LuBi₃O₄Se₂ in Cm by HSE06+D3 => theoretical minimum direct band gap 2.31 eV, crystal density 9.91 g cm⁻³
LiBePO₄ in Pc by DFT-HSE06 => theoretical minimum direct band gap 8.42 eV, crystal density 2.67 g cm⁻³, formation energy with respect to competing phases 7 meV per atom
KLi2Bi in Fm-3m by DFT-PBE => theoretical minimum direct band gap 0.57 eV
cesium iron oxide Cs₆Fe₄O₉ in P1 by r²SCAN+rVV10 => theoretical minimum direct band gap 2.52 eV
strontium magnesium fluoride SrMgF₄ in Cmc2₁ by r²SCAN0 => theoretical minimum direct band gap 10.50 eV, crystal density 3.98 g cm⁻³, formation energy with respect to competing phases 18 meV per atom [experiment: SrMgF4 (Cmcm): density = 3.9 g/cm³ (X-ray density, X-ray powder diffraction)]
sodium thorium tin sulfide Na₂ThSnS₄ in P2/m by DFT-r2SCAN => theoretical minimum direct band gap 1.72 eV
BaSrAlVO₆ in F4̄3m by DFT-HSE06 => theoretical minimum direct band gap 2.69 eV
cesium selenide Cs₂Se in Pnma by DFT-HSE06 => theoretical minimum direct band gap 2.89 eV
Ba4SnI5 in C2/m by DFT-HSE06 => theoretical minimum direct band gap 0.61 eV
Mg2Zn2TeSe3 in Fmm2 by HSEsol => theoretical minimum direct band gap 2.54 eV, theoretical energy gap including spin-orbit interaction 2.37 eV, crystal density 4.42 g cm⁻³, formation energy with respect to competing phases 57 meV per atom
lithium niobium oxide LiNbO₃ in Cmme by DFT-HSE06 => theoretical minimum direct band gap 5.02 eV [experiment: LiNbO3 (R3c): smallest direct gap = 3.9 eV (single crystal, 298 K, direct transition)]
BaBe₂Si₂O₇ in C2 by DFT-HSE06 => theoretical minimum direct band gap 7.94 eV
elpasolite Rb₂KGaF₆ in Fm3̄m by DFT-HSE06 => theoretical minimum direct band gap 8.45 eV
RbGeBr₃ in P2₁3 by DFT-HSE06 => theoretical minimum direct band gap 3.64 eV
Mn5O8 in C2/m by r²SCAN+U => theoretical minimum direct band gap 1.59 eV
lead nickel fluoride PbNi₂F₆ in Fm3̄m by r²SCAN+U => theoretical minimum direct band gap 4.44 eV
CrO₂F₂ in P2₁/c by DFT-HSE06 => theoretical minimum direct band gap 4.21 eV
LaBiOSe₂ in R3̄m by HSE06+D3 => theoretical minimum direct band gap 1.50 eV, crystal density 7.33 g cm⁻³, formation energy with respect to competing phases 14 meV per atom
marcasite RuP₂ by DFT-HSE06 => theoretical minimum direct band gap 1.78 eV
La3W2N7 in Fmm2 by DFT-r2SCAN => theoretical minimum direct band gap 1.54 eV
RbAu in Pnma by DFT-HSE06 => theoretical minimum direct band gap 0.82 eV, theoretical energy gap including spin-orbit interaction 0.83 eV
lithium lanthanum tantalum oxide LiLa₂TaO₆ in I4/m by DFT-HSE06 => theoretical minimum direct band gap 5.09 eV
K2S2O6 in P321 by DFT-HSE06 => theoretical minimum direct band gap 7.02 eV
aluminum phosphide AlP in Aem2 by DFT-HSE06 => theoretical minimum direct band gap 3.23 eV, crystal density 2.21 g cm⁻³, formation energy with respect to competing phases 93 meV per atom [experiment: AlP (zincblende, F-43m): smallest direct gap = 3.62 eV (300 K, excitonic gap, photoluminescence), density = 2.42 g/cm³ (298 K)]